* Mn4AsP3 in Pm, no. 6: DFT-r2SCAN average volume per atom 14.0 Å³/atom
* BAsO4 in P-43n, no. 218: DFT-r2SCAN static k value 4.6
* ScAgCdP2 in P3m1, no. 156: r²SCAN+rVV10 ΔHf -0.63 eV atom⁻¹
* Hf4Al3 in P6/mmm: r²SCAN+rVV10 ΔHf -0.45 eV atom⁻¹